{"compound": "LiCu2P", "space_group": "P-3m1", "method": "r2SCAN", "volumetric mass density [g/cm³]": 5.29, "ΔE vs. competing phases [meV per atom]": 45, "cohesive energy [eV atom⁻¹]": 3.52, "total DOS at the Fermi energy [per eV per atom]": 0.10}
{"compound": "As2Ru3SeZr3", "space_group": "P-62m", "method": "r2SCAN", "volumetric mass density [g/cm³]": 9.03, "ΔE vs. competing phases [meV per atom]": 111, "cohesive energy [eV atom⁻¹]": 5.78, "total DOS at the Fermi energy [per eV per atom]": 0.40}
{"compound": "BrF2IRa2", "space_group": "P4/nmm", "method": "r2SCAN", "volumetric mass density [g/cm³]": 6.52, "ΔE vs. competing phases [meV per atom]": 2, "cohesive energy [eV atom⁻¹]": 4.46}
{"compound": "Na2UTiO6", "space_group": "P21/c", "method": "r2SCAN", "volumetric mass density [g/cm³]": 5.83, "cohesive energy [eV atom⁻¹]": 5.89}
{"compound": "La3Pt4", "space_group": "R-3", "method": "r2SCAN", "volumetric mass density [g/cm³]": 12.17, "ΔE vs. competing phases [meV per atom]": -3, "cohesive energy [eV atom⁻¹]": 6.16, "total DOS at the Fermi energy [per eV per atom]": 0.46}
{"compound": "KMo6S6", "space_group": "P-6", "method": "r²SCAN+rVV10", "volumetric mass density [g/cm³]": 4.77, "ΔE vs. competing phases [meV per atom]": 73, "cohesive energy [eV atom⁻¹]": 5.04, "total DOS at the Fermi energy [per eV per atom]": 0.28}
{"compound": "As2Au3Rb3", "space_group": "R-3m", "method": "r2SCAN", "volumetric mass density [g/cm³]": 6.81, "cohesive energy [eV atom⁻¹]": 2.86}
{"compound": "Sr2SnSe4", "space_group": "Ama2", "method": "r²SCAN+rVV10", "volumetric mass density [g/cm³]": 4.62, "ΔE vs. competing phases [meV per atom]": 81, "cohesive energy [eV atom⁻¹]": 4.07}